Computed values

- Mg2Sc2Ag3 (R-3m), (0001) surface, 7.1 Å film: r²SCAN nearest-neighbor distance averaged over all atoms 2.851 Å, slab thickness between the outermost nuclei 5.578 Å, closest atom–atom distance 2.789 Å
- trigonal RbLiRuF6(11-20) slab (P312, trigonal), 10.6 Å slab: r²SCAN nearest-neighbor distance averaged over all atoms 1.954 Å, slab thickness between the outermost nuclei 10.12 Å, closest atom–atom distance 1.681 Å
- β-Sr2GeN2(110) slab, 7.3 Å slab: r²SCAN nearest-neighbor distance averaged over all atoms 2.114 Å, slab thickness between the outermost nuclei 6.477 Å, closest atom–atom distance 1.822 Å
- orthorhombic Sc3Se2S(001) slab (Immm, orthorhombic), 22.8 Å slab: r²SCAN nearest-neighbor distance averaged over all atoms 2.600 Å, slab thickness between the outermost nuclei 21.34 Å, closest atom–atom distance 2.462 Å
- tetragonal HfMn4P2(001) slab (P4_2/mnm, tetragonal), 9.0 Å slab: GGA-PBEsol nearest-neighbor distance averaged over all atoms 2.254 Å, slab thickness between the outermost nuclei 7.446 Å, closest atom–atom distance 2.062 Å
- CaMnRhP2 (I-4m2), (100) surface, 3.9 Å film: GGA-PBEsol nearest-neighbor distance averaged over all atoms 2.405 Å, slab thickness between the outermost nuclei 2.787 Å, closest atom–atom distance 2.261 Å
- hexagonal BaAgP(11-20) slab (P6_3/mmc, hexagonal), 11.1 Å slab: HSE nearest-neighbor distance averaged over all atoms 2.759 Å, slab thickness between the outermost nuclei 9.003 Å, closest atom–atom distance 2.452 Å
- beta-Ni2P2O7(110) slab, 14.9 Å slab: HSE (remark: not the ground state) nearest-neighbor distance averaged over all atoms 1.614 Å, slab thickness between the outermost nuclei 14.00 Å, closest atom–atom distance 1.512 Å
- IrAl2 (Cmcm), (001) surface, 12.4 Å film: r²SCAN nearest-neighbor distance averaged over all atoms 2.472 Å, slab thickness between the outermost nuclei 10.25 Å, closest atom–atom distance 2.386 Å
- trigonal InSbSe3 (P3m1, trigonal), two-dimensional (2D) nanosheet, 3 layers thick: HSE06+D3 nearest-neighbor distance averaged over all atoms 2.747 Å, thickness between the outermost atoms 25.88 Å, mean interlayer d-spacing 9.687 Å
- trigonal Ba2NiF6(0001) slab (P-3m1, trigonal), 9.0 Å slab: HSE nearest-neighbor distance averaged over all atoms 2.155 Å, slab thickness between the outermost nuclei 6.647 Å, closest atom–atom distance 1.975 Å
- hexagonal Mg3Y3CuSi2(10-10) slab (P-62m, hexagonal), 18.5 Å slab: r²SCAN nearest-neighbor distance averaged over all atoms 2.811 Å, slab thickness between the outermost nuclei 17.46 Å, closest atom–atom distance 2.683 Å
- RhSn2, thin film exposing the (101) face, t ≈ 11 Å, outermost Sn atoms replaced with Ge: GGA-PBEsol nearest-neighbor distance averaged over all atoms 2.655 Å, thickness between the outermost atoms 8.528 Å, distance from a substituted site to the nearest host atom in the film 2.581 Å
- rhombohedral Cd2Zn3Se5(11-20) slab (R3m, rhombohedral), 4.1 Å slab: HSE nearest-neighbor distance averaged over all atoms 2.426 Å, slab thickness between the outermost nuclei 2.704 Å, closest atom–atom distance 2.380 Å
- Hf6CN5 (Cmmm), (010) surface, 6.8 Å film: r²SCAN nearest-neighbor distance averaged over all atoms 2.210 Å, slab thickness between the outermost nuclei 4.714 Å, closest atom–atom distance 2.126 Å
- rhombohedral LaRh2CoGa4(11-20) slab (R-3m, rhombohedral), 10.4 Å slab: r²SCAN nearest-neighbor distance averaged over all atoms 2.537 Å, slab thickness between the outermost nuclei 8.664 Å, closest atom–atom distance 2.352 Å
- rhombohedral TiW3(0001) slab (R-3m, rhombohedral), 3.7 Å slab: r²SCAN nearest-neighbor distance averaged over all atoms 2.534 Å, slab thickness between the outermost nuclei 2.729 Å, closest atom–atom distance 2.398 Å
- La4InTe3 (I4/mmm), (100) surface, 16.0 Å film: r²SCAN nearest-neighbor distance averaged over all atoms 3.203 Å, slab thickness between the outermost nuclei 13.38 Å, closest atom–atom distance 3.095 Å
- Ti3Ni5 (P4/mmm), (110) surface, 8.7 Å film: r²SCAN nearest-neighbor distance averaged over all atoms 2.419 Å, slab thickness between the outermost nuclei 6.681 Å, closest atom–atom distance 2.357 Å
- orthorhombic Hg2Zn3Se4Te(010) slab (Imm2, orthorhombic), 4.2 Å slab: r²SCAN nearest-neighbor distance averaged over all atoms 2.465 Å, slab thickness between the outermost nuclei 3.053 Å, closest atom–atom distance 2.368 Å
- orthorhombic KCuS(001) slab (Pnma, orthorhombic), 15.5 Å slab: HSE nearest-neighbor distance averaged over all atoms 2.466 Å, slab thickness between the outermost nuclei 14.55 Å, closest atom–atom distance 2.126 Å
- orthorhombic Ca2PF(010) slab (Pmmn, orthorhombic), 4.2 Å slab: r²SCAN nearest-neighbor distance averaged over all atoms 2.449 Å, slab thickness between the outermost nuclei 2.823 Å, closest atom–atom distance 2.232 Å
- Ta2NbRu2Cu, thin film exposing the (110) face, t ≈ 8 Å, outermost Ru atoms replaced with Co: GGA-PBEsol nearest-neighbor distance averaged over all atoms 2.503 Å, thickness between the outermost atoms 6.680 Å, distance from a substituted site to the nearest host atom in the film 2.360 Å
- monoclinic LaZnAl(110) slab (C2/m, monoclinic), 11.8 Å slab: r²SCAN nearest-neighbor distance averaged over all atoms 2.758 Å, slab thickness between the outermost nuclei 10.37 Å, closest atom–atom distance 2.494 Å
- MgSc2Ir (P4/mmm), (110) surface, 17.6 Å film: r²SCAN nearest-neighbor distance averaged over all atoms 2.798 Å, slab thickness between the outermost nuclei 15.99 Å, closest atom–atom distance 2.600 Å
- tetragonal RhPd3(100) slab (I4/mmm, tetragonal), 3.9 Å slab: GGA-PBEsol nearest-neighbor distance averaged over all atoms 2.614 Å, slab thickness between the outermost nuclei 2.174 Å, closest atom–atom distance 2.611 Å
- LaPtPdAl2 (P4/nmm), (100) surface, 6.5 Å film: r²SCAN nearest-neighbor distance averaged over all atoms 2.603 Å, slab thickness between the outermost nuclei 4.722 Å, closest atom–atom distance 2.422 Å
- monoclinic HfZrW2C4(010) slab (C2/m, monoclinic), 4.7 Å slab: r²SCAN nearest-neighbor distance averaged over all atoms 2.125 Å, slab thickness between the outermost nuclei 3.226 Å, closest atom–atom distance 2.049 Å
- orthorhombic SrMgSn(010) slab (Pnma, orthorhombic), 4.9 Å slab: r²SCAN nearest-neighbor distance averaged over all atoms 3.012 Å, slab thickness between the outermost nuclei 2.478 Å, closest atom–atom distance 2.894 Å
- MgGa2GeN4 (I-42m), (100) surface, 6.9 Å film: r²SCAN nearest-neighbor distance averaged over all atoms 1.862 Å, slab thickness between the outermost nuclei 6.707 Å, closest atom–atom distance 1.791 Å
- rhombohedral NaTmS2(11-20) slab (R-3m, rhombohedral), 3.9 Å slab: GGA-PBEsol nearest-neighbor distance averaged over all atoms 2.588 Å, slab thickness between the outermost nuclei 2.127 Å, closest atom–atom distance 2.534 Å
- Pt2Au3Ag2 (C2/m), (001) surface, 17.0 Å film: r²SCAN nearest-neighbor distance averaged over all atoms 2.792 Å, slab thickness between the outermost nuclei 15.54 Å, closest atom–atom distance 2.747 Å